Simulation summary

- a bilayer of α-In2Se3-type Al2Se3 (fourfold side down) in AbBcA CaAbC stacking, sites lettered from the bottom, anions in capitals: rev-vdW-DF2 with spin-orbit coupling (remark: not checked against measurements; rough, as the gap is nearly or fully closed) calculated energy gap 0.05 eV
- Gd-substituted Pbca HfO₂ (antipolar orthorhombic), Gd/(all cations) = 6.25%, compensating O vacancy site fraction = 1.56%, clamped to the polar phase's (001) plane at -2% biaxial strain, in its own lowest orientation, one quasi-random Hf30Gd2O63 cell: DFT (PBEsol) (remark: not checked against measurements; 4f levels left out) calculated energy gap (counting any defect levels) 3.92 eV
- HfO₂ (orthorhombic, Pca21, polar) with 3.12% of the anions replaced by S, stress-free, Hf32O62S2 cell, uniform polarization reversal through the tetragonal structure: HSE06 on r2SCAN+rVV10 geometries (remark: the tetragonal structure is distorted) calculated energy gap (at the transition state) 3.83 eV
- wz-ZnO:Na,Sc with 8.33% Na and 8.33% Sc as percentages of all cation sites, stress-free, one quasi-random Zn40Na4Sc4O48 cell: HSE06 hybrid DFT (remark: this method missed its lab check) calculated energy gap (counting any defect levels) 2.63 eV